DFT results

a-Zr0.7Tb0.3O1.13N0.48 gate dielectric on GaN
functional: r²SCAN with hybrid band edges
remark: a learned potential made the glass; this method failed a lab check: barrier for electrons; 4f levels left out
Ec(Zr0.7Tb0.3O1.13N0.48) - Ec(GaN): 0.927 eV

monolayer InSe/Au(111)
functional: r²SCAN+rVV10 with HSE06 band edges
remark: this method failed a lab check: a barrier's change between two contacts, against spectra
electron barrier height: 0.448 eV
hole barrier height: 1.964 eV

hexagonal MoS2(0001) covered by trigonal Co2AlSi2(11-20)
functional: r²SCAN+rVV10 with HSE06 band edges
remark: this method failed a lab check: a barrier's change between two metals on one substrate
electron barrier height: 0.51 eV
hole barrier height: 0.93 eV

cubic KI(100) covered by cubic HoTl(100)
functional: r²SCAN+rVV10 with HSE06 band edges
remark: this method failed a lab check: a barrier's change between two metals on one substrate; 4f levels left out
electron barrier height: 0.28 eV
hole barrier height: 4.43 eV

NbSn2 on a 4H-SiC(0001) substrate
functional: r²SCAN with HSE06 band edges
remark: this method failed its lab check
electron barrier height: 0.63 eV
hole barrier height: 2.50 eV

orthorhombic Ba2ZnAs2(110) covered by hexagonal WC(10-10)
functional: r²SCAN+rVV10 with HSE06 band edges
remark: this method failed a lab check: a barrier's change between two metals on one substrate
electron barrier height: 1.04 eV
hole barrier height: 0.08 eV

Zr2Cu on an InP(001) substrate
functional: r²SCAN with HSE06 band edges
remark: this method failed its lab check
electron barrier height: 0.13 eV
hole barrier height: 1.21 eV

ScCu2Ga on an InAlP2(001) substrate
functional: r²SCAN with HSE06 band edges
remark: this method failed its lab check
electron barrier height: 0.96 eV
hole barrier height: 1.27 eV

monolayer HfS2/Ni(111)
functional: r²SCAN+rVV10 with HSE06 band edges
remark: this method failed a lab check: a barrier's change between two contacts, against spectra
electron barrier height: 0.335 eV
hole barrier height: 1.718 eV

Fm-3m Al(100) on P42/mnm FeGa3(001)
functional: r²SCAN+rVV10 with HSE06 band edges
remark: this method failed a lab check: a barrier's change between two metals on one substrate
electron barrier height: 0.40 eV
hole barrier height: 0.52 eV

hexagonal WSe2(0001) covered by cubic Cu3Au(111)
functional: r²SCAN+rVV10 with HSE06 band edges
remark: this method failed a lab check: a barrier's change between two metals on one substrate
electron barrier height: 0.51 eV
hole barrier height: 0.91 eV

IrSi on an InP(001) substrate
functional: r²SCAN with HSE06 band edges
remark: this method failed a lab check: a barrier's change between two contacts on one III–V crystal; this method failed a lab check: a barrier's change between two nitrides or other such compounds on Si or Ge
electron barrier height: 0.30 eV
hole barrier height: 1.04 eV

ZrVSi on a Ge(001) substrate
functional: r²SCAN with HSE06 band edges
remark: this method failed its lab check
electron barrier height: 0.52 eV
hole barrier height: 0.13 eV

P-3m1 PdTe2(0001) on R3m InSe(0001)
functional: r²SCAN+rVV10 with HSE06 band edges
remark: this method failed a lab check: a barrier's change between two metals on one substrate
electron barrier height: 0.21 eV
hole barrier height: 0.92 eV

Au3In on a 6H-SiC(000-1) substrate
functional: r²SCAN with HSE06 band edges
remark: this method failed its lab check
electron barrier height: 2.03 eV
hole barrier height: 0.88 eV

Rh(111)/CaMoO4(112) interface
functional: r²SCAN+rVV10 with HSE06 band edges
electron barrier height: 1.00 eV